First-principles data

r²SCAN run on Nb5VRu2 [No. 139] finished: cell volume per atom = 16.2 Å^3/atom
r²SCAN+rVV10 shifted to the HSE06 gap run on Rb3CeSm3S8 [No. 166] finished: static refractive index n(0) = 2.14, high-frequency dielectric constant = 4.58, RI at 589 nm = 2.27, birefringence in the long-wavelength limit = 0.169, Δn(589 nm) = 0.239, direct absorption onset at α = 1 μm⁻¹ = 2.78 eV
r²SCAN run on SrTiGeO5 [No. 14] finished: compression modulus = 115 GPa
r²SCAN run on NiRuGaAl [No. 216] finished: average Bader volume per Ni atom = 13.5 Å^3, average Bader volume per Ru atom = 20.2 Å^3, average Bader volume per Ga atom = 11.3 Å^3, average Bader volume per Al atom = 5.4 Å^3
r²SCAN run on Sc2Ir3Ga5 [No. 36] finished: worst-axis ρ0λ = 64.0 ×10⁻¹⁶ Ω m²
r²SCAN+rVV10 run on FrAgPuS3 [Cmcm] finished: cell volume per atom = 27.7 Å^3/atom
r²SCAN run on LaZn2Ga4 [No. 65] finished: Im ε_inter at ħω = 0.5 eV = 108, Im ε_inter at ħω = 0.75 eV = 76, Im ε_inter at ħω = 1 eV = 52, Im ε_inter at ħω = 1.25 eV = 42, Im ε_inter at ħω = 1.5 eV = 37, Im ε_inter at ħω = 2 eV = 21
r²SCAN run on MgZrSb [No. 129] finished: average Bader volume per Mg atom = 7.2 Å^3, average Bader volume per Zr atom = 20.2 Å^3, average Bader volume per Sb atom = 42.0 Å^3